Simulation summary

tetragonal CuCo [P4/mmm] by PBEsol -> product of resistivity and electron mean free path, averaged over directions 6.601 10⁻¹⁶ Ω m², resistivity–mean free path product in the basal plane 6.127 10⁻¹⁶ Ω m², out-of-plane (c-axis) ρλ product 7.809 10⁻¹⁶ Ω m²